Computed values

crystal; symmetry; experimental value; functional; result
MoNiAg2Al6; Amm2; -; PET-MAD-S 1.6 (machine-learned potential); volume per atom 15.0 Å³ per atom
silver indium ditelluride; P2₁; AgInTe2 (chalcopyrite, I-42d): refractive index = 3.4; GW (G0W0@HSE06); "strong optical absorption onset E_onset at 10 μm⁻¹ 1.731 eV; optical reflectance for 589 nm light 31.23 %; refractive index at 589 nm 3.377; absorption index k at 589 nm 0.694; refractive index at 193 nm 1.589; absorption index k at 193 nm 2.125"